Calculated properties

ordered Ta₀.₅Nb₀.₅C in P4/mmm by PBEsol => lattice constant a 3.143 Å, lattice parameter c 4.447 Å